Computed values

Tl3Dy2ErTe6 in C2/m / r2SCAN+rVV10 / average volume per atom 33.8 A^3/atom
Pd5AuZn6 in #65 / DFT (r2SCAN) / real dielectric function ε_1(633 nm) -8.4 / Im(ε) at 633 nm 8.6
KTlCrO4 in #63 / DFT (r2SCAN) / effective mass of electrons 1.10 mₑ
Y6Ni2Al in Immm / DFT (r2SCAN) / energy width ΔE of the hyperbolic window 0.00 eV / mean interband ε″ (800–2500 nm) 38
TlBi2ScO6 in #146 / DFT (r2SCAN) / formation energy -1.76 eV/atom
C10H13NO5Rh in P-1 / r2SCAN+rVV10 shifted to the HSE06 gap / energy at which direct absorption first reaches 1 per micrometre 3.77 eV / calculated offset of the absorption onset above the band gap 0.02 eV / energy at which direct absorption first reaches 10 per micrometre 3.80 eV / α_direct at λ = 589 nm 0.00 per μm / theoretical maximum power conversion efficiency of a 0.5 μm thick solar cell from direct absorption 0.3 %
CaCu4Ag8 in #139 / DFT (r2SCAN) / absorption cross section per unit volume of a small sphere in water from 400 to 700 nm 32 μm²/μm³ / absorption cross section per unit volume of a small sphere in water from 700 to 1350 nm 1.7 μm²/μm³
Sc4Pt2Ga5 in #10 / DFT (r2SCAN) / lightness in the CIE L*a*b* color space 79 / a* (CIELAB colour) 4 / color parameter b* 5 / C*_ab 6
Y2NI3 in #12 / r2SCAN+rVV10 / number of electrons in occupied 4d states per Y atom 1.5 / Y 4d-band center vs. VBM (occupied states) -2.03 eV / number of electrons in occupied 2p states per N atom 4.1 / N 2p-band center vs. VBM (occupied states) -1.38 eV / number of electrons in occupied 5p states per I atom 5.3 / I 5p-band center vs. VBM (occupied states) -2.06 eV
CuMn2InSe4 in #121 / r2SCAN+rVV10 / total magnetic moment per atom 0.00 μB per atom
LuZn3N3 in P63/mmc / r2SCAN+SOC / spin-splitting energy ΔE (VB) 0.00 meV / valence-band spin-splitting strength α_v 0.00 eV Å / spin splitting Δ_CB 0.00 meV / CB spin-splitting coefficient α 0.00 eV Å
Ca2Ni3CuP4 in #115 / DFT (r2SCAN) / ρλ along the worst axis 34.8 ×10⁻¹⁶ Ω m²
La4CuGe8 in Pmm2 / DFT (r2SCAN) / lightness in the CIE L*a*b* color space 76 / a* (CIELAB colour) 1 / color parameter b* 3 / C*_ab 3
Y4Nb2Zn3C3 in #15 / DFT (r2SCAN) / D(E_F) 0.50 per eV per atom
Sc4Ni2Cu3 in #164 / DFT (r2SCAN) / real dielectric function ε_1(633 nm) -4.7 / Im(ε) at 633 nm 12
AuIn5 in #12 / DFT (r2SCAN) / D(E_F) 0.43 per eV per atom
SrPd3AgIn in #187 / DFT (r2SCAN) / unscreened Drude plasma frequency ħω_p 4.96 eV / unscreened plasma energy (minimum over polarisation directions) 3.64 eV / energy of the lowest plasmon mode 7.15 eV / plasmonic quality factor −ε_1/ε_2 at 633 nm 0.32 / solar absorptivity of the opaque material 38 % / daylight transmittance of a 10 nm film 28 %
FrLiPbS2 in C2/m / r2SCAN+rVV10 / nearest-neighbour Li–S distance 2.45 Å / nearest-neighbour Pb–S distance 2.61 Å / nearest-neighbour Fr–S distance 3.54 Å
Ba3Au2 in P-3m1 / DFT (r2SCAN) / Im ε_inter at ħω = 3 eV 3.2 / Im ε_inter at ħω = 5 eV 5.4
RbGdMnO3 in #63 / r2SCAN+U / hole eff. mass (a direction) 3.1 mₑ / effective hole mass along the crystallographic c axis 8.2 mₑ
Sr2BiAs2 in #127 / r2SCAN+rVV10 / reflection dip wavelength λ_dip 570 nm / reflectivity at the bottom of the spectral dip 44 %
CaSnVO5 in #15 / r2SCAN+U / electron effective mass m_n* (density of states) 6.7 mₑ / N_c at 300 K 4.4e+20 cm^-3 / ΔE to next CB (same spin) 0.71 eV / effective mass of a hole (m*_h) 7.0 mₑ / m_h* (DOS) 9.0 mₑ / effective density of states for holes at T = 300 K 6.7e+20 cm^-3
ScCoNiSi2 in #119 / DFT (r2SCAN) (remark: metallic, and in good metals electrons carry most of the heat) / bulk modulus divided by modulus of rigidity 1.82 / longitudinal sound velocity 7.11 km/s / shear wave velocity 4.01 km/s / Debye velocity 4.46 km/s / θ_D 555 K / minimum lattice thermal conductivity 1.5 W m⁻¹ K⁻¹
Na2Pt3In in R-3m / DFT (r2SCAN) / average volume per atom 18.9 A^3/atom
strontium tetrafluoroborate in #12 / r2SCAN shifted to the HSE06 gap / RI (long-wavelength limit) 1.40 / ion-clamped dielectric constant 1.95 / n(589 nm) 1.40 / Δn (long-wavelength limit) 0.008 / Δn(589 nm) 0.009 / Abbe's number 150
FeSb2O4 in #84 / r2SCAN+U / effective mass of electrons 1.90 mₑ
RhIr in #166 / DFT (r2SCAN) / unscreened Drude plasma frequency ħω_p 9.90 eV / unscreened plasma energy (minimum over polarisation directions) 9.72 eV / plasmonic quality factor −ε_1/ε_2 at 633 nm 0.76 / solar absorptivity of the opaque material 18 % / daylight transmittance of a 10 nm film 9 % / energy width ΔE of the hyperbolic window 0.00 eV
FeRh6Pt in #123 / DFT (r2SCAN) (remark: metallic, and in good metals electrons carry most of the heat) / bulk modulus divided by modulus of rigidity 1.98 / longitudinal sound velocity 5.80 km/s / shear wave velocity 3.18 km/s / Debye velocity 3.55 km/s / θ_D 441 K / minimum lattice thermal conductivity 1.2 W m⁻¹ K⁻¹
Mn3Ir in #59 / DFT (r2SCAN) / Im ε_inter at ħω = 3 eV 20 / Im ε_inter at ħω = 5 eV 10
Ce2AlVO6 in #14 / r2SCAN+U / number of electrons in occupied 3d states per V atom 3.1 / V 3d-band center vs. VBM (occupied states) -3.02 eV / number of electrons in occupied 2p states per O atom 5.0 / O 2p-band center vs. VBM (occupied states) -4.63 eV
Li4Ca3Cr2N6 in #12 / DFT (r2SCAN) / D(E_F) 0.064 per eV per atom
RbLiLa2Te4 in #63 / r2SCAN+rVV10 / principal EFG component V_zz at the Rb site 1.46 ×10²¹ V/m² / EFG asymmetry parameter η at the Rb site 0.02 / magnitude of the Rb quadrupole coupling constant 4.70 MHz / highest ν_NQR(Rb) 2.35 MHz / principal EFG component V_zz at the Li site -0.05 ×10²¹ V/m² / EFG asymmetry parameter η at the Li site 0.33